Computed values

[r2SCAN+rVV10] clean (110) surface of GaP, reaction As2(g) → As2* (adsorption of a growth species), 1.25 nm² cell: shortest bond from the adsorbed As to the surface's P = 2.37 Å, shortest bond from the adsorbed As to the surface's Ga = 2.48 Å